DFT results

SrPbSe2 (P4/mmm) by DFT-PBEsol → elastic constant C13 14.52 GPa, elastic constant C33 121.9 GPa, elastic constant C44 15.27 GPa, Poisson's ratio (Hill average) 0.269, longitudinal speed of sound in a polycrystal 3.645 km/s, transverse speed of sound in a polycrystal 2.048 km/s
Cd2HgBe2Se5 (R3m) by DFT-PBEsol → elastic constant C13 40.79 GPa, elastic constant C33 131.0 GPa, elastic constant C44 17.75 GPa, Poisson's ratio (Hill average) 0.341, longitudinal speed of sound in a polycrystal 3.748 km/s, transverse speed of sound in a polycrystal 1.843 km/s
LaPd₂Al (No. 166) by DFT-PBEsol → elastic constant C13 68.18 GPa, elastic constant C33 115.4 GPa, elastic constant C44 26.66 GPa, Drude plasma energy (mean over directions) 5.097 eV, Drude plasma energy (in the basal plane) 5.736 eV, Drude plasma energy (along c) 3.485 eV
ScGa₅N₆ (No. 156) by DFT-PBEsol → elastic constant C13 100.2 GPa, elastic constant C33 331.7 GPa, elastic constant C44 53.60 GPa, Poisson's ratio (Hill average) 0.306, longitudinal speed of sound in a polycrystal 7.113 km/s, transverse speed of sound in a polycrystal 3.760 km/s
Mo₂CuRh (No. 123) by DFT-PBEsol → elastic constant C13 204.5 GPa, elastic constant C33 368.1 GPa, elastic constant C44 129.3 GPa, Drude plasma energy (mean over directions) 6.151 eV, Drude plasma energy (in the basal plane) 6.163 eV, Drude plasma energy (along c) 6.128 eV
ZrTa (P4/nmm) by DFT-PBEsol → elastic constant C13 103.6 GPa, elastic constant C33 162.4 GPa, elastic constant C44 51.81 GPa, Drude plasma energy (mean over directions) 5.808 eV, Drude plasma energy (in the basal plane) 6.271 eV, Drude plasma energy (along c) 4.750 eV
LuH₂Cl (No. 166) by rVV10 → elastic constant C13 11.18 GPa, elastic constant C33 50.79 GPa, elastic constant C44 11.09 GPa, Poisson's ratio (Hill average) 0.255
Ca₃Al (No. 187) by DFT-HSE06 → elastic constant C13 9.08 GPa, elastic constant C33 56.43 GPa, elastic constant C44 7.84 GPa, Poisson's ratio (Hill average) 0.322